DFT results

When LiCu3HfS4 (lithium copper hafnium sulfide) (P-43m) is calculated with HSE, the calculated electronic band gap is 3.22 eV. When MgTe (magnesium telluride) (P63/mmc) is calculated with HSE, the calculated electronic band gap is 1.53 eV. As measured, MgTe (phase not stated) has a band gap of 3.5 eV (approximate value). When In2S2Te (Cmc21) is calculated with r2SCAN+rVV10, the calculated electronic band gap is 1.29 eV. When Cs4Pb9 (R32) is calculated with HSE, the calculated electronic band gap is 0.96 eV. When PdCl3 (palladium chloride) (C2/c) is calculated with DD-r2SCANH with spin-orbit coupling, the calculated electronic band gap is 1.04 eV. When CaWO4 (calcium tungsten oxide) (I41/a) is calculated with DD-r2SCANH with spin-orbit coupling, the calculated electronic band gap is 6.98 eV. When KCaAu2P2 (P-3m1) is calculated with r²SCAN, the calculated electronic band gap is 0.00 eV. We ran r²SCAN on chalcopyrite N2SnZn (I-42d) and found that its calculated electronic band gap is 0.39 eV.